DFT results

formula	space group	case	theory	remark	result
Fe$_{2}$PtNi	I-4m2, no. 119	(100) facet, 5.5 Å film	r2SCAN	-	workfunction 4.6 eV
Zr$_{3}$Au$_{3}$Cu$_{2}$	P-62m, no. 189	$\mathrm{Sc_{Zr}}$ defect, 1 in 9	SG4	doubtful: it includes the strain energy of another functional's geometry	substitution energy -0.4 eV
TaNbMoAl$_{9}$	Fmm2, no. 42	$\mathrm{Fe_{Al}}$ defect (next to 8 Al, 2 Nb and 2 Ta), 1 in 27	r2SCAN	-	substitution energy 0.3 eV
ordered CuGa$_{0.5}$Al$_{0.5}$Te$_{2}$	I-42m, no. 121	neutral $\mathrm{Cu_{Al}}$ defect, 32-atom cell, from the pure elements	r2SCAN	doubtful	ΔE$_{f}$ 1.1 eV
AsS	C2/m	neutral S-on-As antisite, 36-atom cell, As-rich	r2SCAN+D3(BJ)	doubtful: it relaxed to a cell whose proportions differ from the given one's by over 8%	ΔE$_{f}$ 1.8 eV
AuIn8	I4/mmm	(100) surface, 14.7 Å film	HISS	-	computed bandgap energy 0.0 eV
UOs$_{2}$Si$_{2}$	Fmmm, no. 69	$\mathrm{As_{Si}}$ defect, 1 in 16	PBEsol	-	cell parameter a 5.811 Å; length of lattice vector b 5.824 Å; c 9.549 Å; average bond length at the dopant site (5 nearest neighbors) 2.429 Å; ΔV$_{atom}$/V$_{atom}$ 0.319 %
Bi$_{2}$S$_{2}$Se	Immm, no. 71	-	r2SCAN	-	formation energy -0.4 eV atom⁻¹
SrRuAgP	P4/nmm, no. 129	(100) facet, 4.0 Å film	r2SCAN	-	electronic density of states near the Fermi level (within about 0.2 eV) 0.505 states/eV per atom
MgLaRhSi$_{2}$	I-4m2, no. 119	-	LDA	-	electronic density of states near the Fermi level (within about 0.2 eV) 0.438 states/eV per atom
LiMnPO4	Cmcm	Cu substituting for Mn, 1 in 4	BEEF-vdW	not the ground state; doubtful: the moment doesn't fit the electron count, so bands are partly filled on this k-mesh	computed largest gap near E$_{F}$ 1.313 eV; computed occupied-unoccupied gap 0.000 eV
FePt$_{4}$Pd	P4/mmm, no. 123	(110) facet, 7.7 Å film	HSE06	-	workfunction 5.2 eV